crystal	case	method	remark	result
CCO* dissociation into CO* and C* on Ru(10-11)	-	r²SCAN+rVV10//rev-vdW-DF2	not checked against measurements	reaction energy (each species adsorbed separately) -1.14 eV
dissociation of Al(CH3CH(CH3)O)Cl2* into Al(CH3CH(CH3)O)Cl* and Cl* on Al-terminated Al3Ti(110)	-	optB88-vdW//rev-vdW-DF2	this method puts whole depositions too far uphill	reaction energy (each species adsorbed separately) 0.33 eV
a-SiO2 (4.1 OH/nm²)	reaction O-[C3H9Si]* + HfCp(OMe)3 → O-Hf(C5H5)(OMe)2* + [C3H9Si]OMe (HfCp(OMe)3 = (cyclopentadienyl)trimethoxohafnium) at a full inhibitor layer of (dimethylamino)trimethylsilane (bound by SiMe3(NMe2) + H* → SiC3H9* + C2H7N; 2.8 per nm²), less one molecule per cell,, 1.45 nm² supercell	HSE06-D3(BJ)//r²SCAN+rVV10	not checked against measurements; one patch of a glass that a learned potential made; the separated products may be too high; the slab has a lower form	reaction energy (from the separated reactants to the separated products) -0.09 eV
decomposition of surface-bound SiH2OC(CH3)(CHC(CH3)(O)) to adsorbed acetylacetonate and adsorbed SiH2 on molybdenum (111)	acac: acetylacetonate	rev-vdW-DF2	not checked against measurements	reaction energy (each species adsorbed separately) -0.43 eV
the reaction Al(N(CH3)2)I* → Al(N(CH3)2)* + I* on Al-terminated θ-CuAl2(001)	-	rev-vdW-DF2	this method puts whole depositions too far uphill	reaction energy (each species adsorbed separately) 0.41 eV
reaction Ti(cyclo[CCHCHCHCH])Cl3* → TiCl3* + cyclo[CCHCHCHCH]* on Si-terminated C54-TiSi2(111)	-	r²SCAN+rVV10//rev-vdW-DF2	this method puts whole depositions too far uphill; the surface itself rearranges	reaction energy (each species adsorbed separately) 0.52 eV
otherwise clean GaN(10-10)	reaction H* + H* → H2(g) (recombinative desorption) at two bonded surface atoms (Al-H and N-H), 1.32 nm² cell	HSE06-D3(BJ)//r²SCAN+rVV10	not checked against measurements	reaction energy (to the separated products) 1.84 eV; reaction energy (to the adsorbed products, before desorption) 1.54 eV; desorption energy of the gaseous product 0.29 eV
elementary step *NH3 → *NH2 + *H on the Ni/Si-terminated (010) facet of NiSi in the cell setting with b < a < c	-	optB88-vdW//rev-vdW-DF2	not checked against measurements	reaction energy (each species adsorbed separately) -0.36 eV
the reaction H2O* + Cl* → HCl* + OH* on Rh(111)	-	rev-vdW-DF2	not checked against measurements	reaction energy (each species adsorbed separately) 1.49 eV
AlH2I* → AlHI* + H* on Al/Co-terminated CoAl(110)	-	r²SCAN+rVV10//rev-vdW-DF2	this method puts whole depositions too far uphill; the slab's lower magnetic state isn't used	reaction energy (each species adsorbed separately) -0.19 eV
ring opening of adsorbed cyclo[C(CH3)(O)CHCHCHCH] to CH3C(O)CHCHCHCH* on Ir(111)	-	optB88-vdW//rev-vdW-DF2	not checked against measurements	reaction energy (each species adsorbed separately) -0.11 eV
non-crystalline SiCN hydrogenated to 39 at.% H (cell formula Si36N22C28H54)	reaction Si-CH3 + H2 → Si-H + CH4 of one molecule with one Si-CH3 bond, for one typical 1.87 Å bond joining the target Si (neighbors: 1 H, 3 C) to the leaving C (neighbors: 3 H, 1 Si, angles to this bond 105°, 113° and 114°)	PBE0-D3(BJ) on r²SCAN+rVV10 geometries	the same calculation in r2SCAN+rVV10 missed its lab check on reaction energies; the glass is a bond-switching model	reaction energy (from the free gas and the empty glass, with the by-product removed to the gas, negative if favourable) -0.25 eV
reaction NH3* + Br* → NH2* + HBr* on Si-terminated NbSi2(10-12)	-	RPBE//rev-vdW-DF2	not checked against measurements	reaction energy (each species adsorbed separately) 0.85 eV
bare TiN(100)	reaction PhSH → SPh* + H* (by S-H scission, on the surface's metal atoms; PhSH = benzenethiol), 1.16 nm² cell	RPBE//r²SCAN+rVV10	not checked against measurements	reaction energy (from the separated reactants to the adsorbed products, with the surface annealed) -0.16 eV
clean Si(001)-(2×1) apart from the reaction site	reaction SiH2Cl* → SiH2* + Cl* (decomposition of an adsorbed fragment; the group's Cl moves to a surface Si atom that is two bonds from its site, and its Si atom bonds to a surface Si atom that is bonded to its site) at neighbouring atoms of two dimers in one row (Si-SiH2Cl and Si-Cl), 2.36 nm² surface cell	r²SCAN+rVV10	not checked against measurements	reaction energy (to the product, at the best site found) -0.98 eV
conversion of Co(CH3CH(CH3)NCHCNCH(CH3)CH3) to Co plus CH3CH(CH3)NCHCNCH(CH3)CH3 (all adsorbed) on a CoSi2(111) slab terminated by Si atoms	-	r²SCAN+rVV10//rev-vdW-DF2	this method puts whole depositions too far uphill	reaction energy (each species adsorbed separately) 0.03 eV
amorphous Al2O3 with 7.2 OH per nm²	reaction O-[C6H15Si]* + MoCl5 → O-MoCl4* + [C6H15Si]Cl at a full inhibitor layer of butyl(dimethylamino)dimethylsilane (bound by SiMe2(nBu)(NMe2) + H* → SiC6H15* + C2H7N; 2.7 per nm²), less one molecule per cell,, 1.11 nm² cell	r²SCAN+rVV10	not checked against measurements; one patch of a glass that a learned potential made; the reference layer relaxed to a lower form; the slab has a lower form	reaction energy (from the separated reactants to the adsorbed products) -1.44 eV; reaction energy (from the separated reactants to the separated products) -1.17 eV
hydroxylated ZnO (wurtzite) (0001), 5.6 bridging OH/nm^2	reaction O-H* + Hf(NEtMe)4 → O-Hf(NEtMe)3* + HNEtMe (first ligand exchange), 1.08 nm² surface cell	HSE06-D3(BJ)//r²SCAN+rVV10	not checked against measurements; other bonds change too; the polar slab has an unscreened field	reaction energy (from the separated reactants to the separated products) -2.89 eV; reaction energy (from the separated reactants to the adsorbed products, before desorption) -3.43 eV; desorption energy of the gaseous product 0.54 eV
reaction Al(CH3CH(CH2)CH3)(N(CH3)2)* → Al(CH3CH(CH2)CH3)* + N(CH3)2* on Al-terminated Al3Ta(110)	-	optB88-vdW//rev-vdW-DF2	this method puts whole depositions too far uphill	reaction energy (each species adsorbed separately) 0.54 eV
the reaction WCl6* → WCl5* + Cl* on Si-terminated tetragonal WSi2(112)	-	optB88-vdW//rev-vdW-DF2	this method puts whole depositions too far uphill	reaction energy (each species adsorbed separately) -1.46 eV
amorphous SiBCN with 8% H (modelled as Si28B24N54C8H10)	reaction Si-N + H2O → Si-OH + H-N of one molecule with one Si-N bond, at one 1.81 Å bond picked for a low product, with the attacked Si bonded to 4 N, and the leaving N to 2 B and 1 Si at angles of 98° and 110° to the bond	rev-vdW-DF2 on r²SCAN+rVV10 geometries	the same calculation in r2SCAN+rVV10 missed its lab check on reaction energies; the glass is a bond-switching model; this glass's gap and easiest reactions may be those of defects; the molecule splits at another bond first	reaction energy (from the free gas and the empty glass, negative if favourable) -3.08 eV
amorphous Si3N4 with 4.3 NH2 and 4.3 NH per nm²	reaction N-H* + Hf(NMe2)4 → N-Hf(NMe2)3* + HNMe2 (Hf(NMe2)4 = tetrakis(dimethylamido)hafnium) at a full inhibitor layer of butyltrihydroxysilane (bound by Si(nBu)(OH)3 + NH2* → SiC4H11O3* + NH3; 3.4 per nm²), less one molecule per cell,, 1.16 nm² cell	r²SCAN+rVV10	not checked against measurements; its edge-sharing tetrahedra may be unusually reactive; one patch of a glass that a learned potential made; the reference layer relaxed to a lower form; the separated products may be too high; the slab has a lower form	reaction energy (from the separated reactants to the separated products) -0.23 eV
H-passivated Ge(111)	reaction BH3(g) + H* → BH2* + H2(g) (exchange with a surface group; the two bonds swap partners) at a surface Ge atom, 1.25 nm² surface cell	HSE06-D3(BJ)//r²SCAN+rVV10	not checked against measurements	reaction energy (from the separated reactants to the separated products) -0.05 eV
bare Cu(111)	reaction [C2H3O2]* + Hf(NEtMe)4 → NEtMe* + [C2H3O2]Hf(NEtMe)3* (Hf(NEtMe)4 = tetrakis(ethylmethylamido)hafnium) at a full inhibitor layer of acetic acid (bound by AcOH → C2H3O2* + ½ H2; 6.7 per nm²), less one molecule per cell,, 1.48 nm² cell	optB88-vdW//r²SCAN+rVV10	not checked against measurements; a product has no bond to the surface, and might desorb	reaction energy (from the separated reactants to the adsorbed products) -1.30 eV
W(110) + 0.9 Cl nm⁻² (terrace)	etch step *WCl5 + *Cl → WCl6(g) (the W is an adatom, and takes Cl from the terrace), 1.13 nm² surface cell	r²SCAN+rVV10	not checked against measurements; the initial surface has a lower form	reaction energy (to the separated products) 7.60 eV; reaction energy (to the adsorbed product in its lowest form found) 3.78 eV
reaction Ru(Me-amd)2* → Ru(Me-amd)* + Me-amd* on Al-terminated RuAl(100)	Me-amd: N,N'-dimethylacetamidinate	RPBE//rev-vdW-DF2	this method puts whole depositions too far uphill	reaction energy (each species adsorbed separately) -0.55 eV
CH3CCHCCH2* → CH2CCHCCH2* + H* on Al/Sc-terminated Al3Sc(111)	-	optB88-vdW//rev-vdW-DF2	not checked against measurements	reaction energy (each species adsorbed separately) 0.24 eV
CH3C(C)(CH3)NH2* dissociation into CH3C(C)CH3* and NH2* on Ni(111)	-	optB88-vdW//rev-vdW-DF2	not checked against measurements	reaction energy (each species adsorbed separately) -0.18 eV
otherwise H-covered Si(001) with a (2×1) reconstruction	reaction SiH2Cl* + H* → SiH2* + HCl(g) (elimination from an adsorbed fragment; the group's Cl leaves with the other site's H) at the two atoms of one dimer (Ge-SiH2Cl and Ge-H), 2.36 nm² surface cell	HSE06-D3(BJ)//r²SCAN+rVV10	not checked against measurements	reaction energy (to the separated products, at the best site found) 2.03 eV
bond scission in CNH* to give NH* and a carbon adatom on the Si-terminated PtSi(011) facet (axes ordered b < a < c)	-	r²SCAN+rVV10//rev-vdW-DF2	not checked against measurements; the surface itself rearranges	reaction energy (each species adsorbed separately) 0.77 eV
AlClI2* → AlI2* + Cl* on Al/Ni-terminated NiAl(110)	-	r²SCAN+rVV10//rev-vdW-DF2	this method puts whole depositions too far uphill; a pose with a barely broken bond is lower	reaction energy (each species adsorbed separately) 0.17 eV
CH2NH_ad → CHNH_ad + H_ad on the (010) facet of ScSi terminated by both Sc and Si (axis lengths c < a < b)	-	r²SCAN+rVV10//rev-vdW-DF2	not checked against measurements	reaction energy (each species adsorbed separately) -0.02 eV